DFT results

TaSi₂ (tantalum disilicide) (#180), one C atom captured by the Ta monovacancy | PBEsol on rescaled r2SCAN geometries (remark: not checked against measurements) | log10 of the vacancy concentration per host atom required to trap 50% of the C at 100 °C: -15.0 | log10 of the vacancy concentration per host atom required to trap 50% of the C at 400 °C: -8.7 | log10 of the vacancy concentration per host atom required to trap 50% of the C at 800 °C: -5.8
Os (osmium) (#194), C at a vacancy trap site | RPBE on rescaled r2SCAN geometries (remark: not checked against measurements) | log10 of the vacancy concentration per host atom required to trap 50% of the C at 100 °C: -24.0 | log10 of the vacancy concentration per host atom required to trap 50% of the C at 400 °C: -13.7 | log10 of the vacancy concentration per host atom required to trap 50% of the C at 800 °C: -9.0
Ru₂Al₃ (#139), one C atom captured by the Ru monovacancy | r2SCAN+rVV10 on rescaled r2SCAN geometries (remark: not checked against measurements) | log10 of the vacancy concentration per host atom required to trap 50% of the C at 100 °C: -9.3 | log10 of the vacancy concentration per host atom required to trap 50% of the C at 400 °C: -5.4 | log10 of the vacancy concentration per host atom required to trap 50% of the C at 800 °C: -3.6
NbSi₂ (niobium disilicide) (#180), one C atom captured by the Si monovacancy | DFT-r2SCAN (remark: not checked against measurements) | log10 of the vacancy concentration per host atom required to trap 50% of the C at 100 °C: -25.7 | log10 of the vacancy concentration per host atom required to trap 50% of the C at 400 °C: -14.5 | log10 of the vacancy concentration per host atom required to trap 50% of the C at 800 °C: -9.4